Within r2SCAN, Sr2IrGa in Amm2, orthorhombic is found to have a magnetic moment of 0.00 μB per atom.

Ru14B9 in P-6, hexagonal was studied in r2SCAN, where its volumetric mass density equals 10.03 g cm⁻³, its energy relative to competing phases equals 42 meV atom⁻¹, its cohesive energy equals 6.49 eV atom⁻¹ and its density of states at the Fermi energy equals 0.45 per eV per atom.